DFT results

Sc4SbTe4 [C2/m, #12], V_Te^{0} center (4-fold site), supercell size: 27 atoms | PBEsol | density of states within about 0.4 eV of the Fermi energy: 0.504 states/eV per atom
SrCu2O3 [Cmmm, #65] | vdW-DF3-opt2 | density of states within about 0.4 eV of the Fermi energy: 0.308 states/eV per atom
Mn4CrO8 [C2/m, #12], Co_Mn center (site 2 of 3), 1 out of 8 | PBEsol (remark: not the ground state) | density of states within about 0.4 eV of the Fermi energy: 0.394 states/eV per atom | DOS spin polarization near EF: 0.59 % | net μ_spin per cell: 31.23 Bohr magnetons | largest on-site spin moment: 3.765 Bohr magnetons
AuIn2 [Fm-3m], Y substituting for In, 1 in 16 | r2SCAN+SOC | density of states within about 0.4 eV of the Fermi energy: 0.336 states/eV per atom